First-principles data

Compound & Space group & Theory & Remark & Result \\
\hline
Co4Ni15Zn & P4/mmm & r2SCAN & - & Co 3d orbital occupancy per atom 7.7; centre of gravity of the occupied Co 3d states with respect to the Fermi energy -2.88 eV; Ni 3d orbital occupancy per atom 8.8; centre of gravity of the occupied Ni 3d states with respect to the Fermi energy -2.39 eV; Zn 3d orbital occupancy per atom 10; centre of gravity of the occupied Zn 3d states with respect to the Fermi energy -7.42 eV \\
CuLa2Ni2 & P4/mbm & r2SCAN & - & size of the Ni NMR quadrupolar coupling CQ 20.6 MHz; highest ν_NQR(Ni) 10.3 MHz; EFG Vzz (Cu) 3.23 ×10²¹ V/m²; EFG asymmetry (Cu) 0.00; size of the Cu NMR quadrupolar coupling CQ 17.2 MHz; highest ν_NQR(Cu) 8.59 MHz \\
Ni4Rh3 & C2/m & r2SCAN & - & calculated energy gap 0.00 eV \\
Pt5Si2Sr & Immm & r2SCAN & - & Sr-4d N(EF) per eV per Sr atom 0.39; Pt-5d N(EF) per eV per Pt atom 0.21; Si-3p N(EF) per eV per Si atom 0.31 \\
Sr2IrSn8 & P4/mmm & r2SCAN & - & Sr-4d N(EF) per eV per Sr atom 0.17; Ir-5d N(EF) per eV per Ir atom 0.21; Sn-5s N(EF) per eV per Sn atom 0.043; Sn-5p N(EF) per eV per Sn atom 0.20 \\
Fe6Ga6Hf & Immm & r2SCAN & metallic, and in good metals electrons carry most of the heat & Pugh's ductility index (B/G) 1.79; longitudinal wave velocity 5.31 km s⁻¹; S-wave velocity VS 3.01 km s⁻¹; Debye sound velocity vD 3.34 km s⁻¹; Debye temperature (ΘD) 415 K; κ_min 1.1 W/(m K) \\
Ba3Ir2O9Sc & P-3m1 & r2SCAN & - & modulus of elasticity in shear 88.0 GPa; tensile modulus 226 GPa; Poisson ratio 0.28; ρ 8.18 g/cm^3; B 172 GPa; universal anisotropy 0.00 \\
BBr4Cs & Cmcm & r2SCAN+rVV10 & - & ρ 3.27 g/cm^3 \\